| compound | case | method | remark | electron affinity (mean of both faces) [eV] |
|---|---|---|---|---|
| freestanding (-101)-oriented monoclinic Hf₀.₅Zr₀.₅O₂ (P21/c) thin film with a thickness of 8 cation layers | 5 H₂O adsorbed on each side of the slab per 35 Å² cell, alternating Hf and Zr cation planes | one-shot HSE06 on r2SCAN+rVV10 orbitals and geometries | not checked against measurements; some molecules are loosely bound and turn easily; sensitive to the arrangement of H; the k-mesh can miss a band edge | 1.19 |